formula	case	method	remark	shortest distance from the molecule's F to an inhibitor's H [Å]	height of the precursor's W above the undisturbed layer's top heavy atom [Å]	net Bader charge of the adsorbed molecule [e]
TiN(100) (clean surface)	WF6 adsorbed on a full inhibitor layer of acetylacetone (enol) (bound by Hacac → C5H7O2* + ½ H2; 3.4 per nm²), 1.78 nm² periodic slab model	r²SCAN+rVV10	its electronic state is in doubt; the adsorbed precursor is ionized, so this holds only at about one per cell	2.31	2.7	-0.74